Calculated properties

Calculations on Nb₃V₃As₂ (R32) with rev-vdW-DF2 (remark: doubtful: it includes the strain energy of another functional's geometry) yield an energy of mixing from V3As and Nb3As in the Pm-3n structure of 46.47 meV/atom.
With GGA-PBEsol, we obtain for NbV₂As (Ama2) (remark: doubtful) an energy of mixing from V3As and Nb3As in the Pm-3n structure of 59.91 meV/atom.